Computed values

DFT (r2SCAN) predicts that an O vacancy with added 2 F near the interface of amorphous HfO2 on amorphous InGaZn4O7 (0.6 Å into the amorphous InGaZn4O7 from interface 1) (remark: one site in one model; shallow levels aren't counted) has a Fermi-level-independent charge state in the band gap of amorphous InGaZn₄O₇ of 0.00 e.
hybrid DFT (HSE06) predicts that an O vacancy with added F near the interface of amorphous Al2O3 on amorphous InGaZn4O7 (0.1 Å into the amorphous Al2O3 from interface 1) (remark: one site in one model; shallow levels aren't counted) has a Fermi-level-independent charge state in the band gap of amorphous InGaZn₄O₇ of 1 e.